First-principles data

Compound  Symmetry  Case  Functional  Lowest zone-center optical phonon frequency (negative if imaginary) [cm⁻¹]
HfRuRhGa  F-43m  +4.5% biaxial strain in the (001) plane  PBEsol  141.8